Formula, Space group, Theory, Remark, Highest phonon wavenumber at q = 0 (without LO–TO splitting) [cm-1]
SrAs2, P21/m, DFT-HSE06, without LO-TO splitting, 259